Simulation summary

According to PBEsol, Ti₅VC₆ (No. 12) has a volume per atom of 9.7 Å3/atom.
At the OFR2 level, LiHf₂Cl₆ (No. 162) (at a pressure of 1 GPa) shows a volume per atom of 20.3 Å3/atom.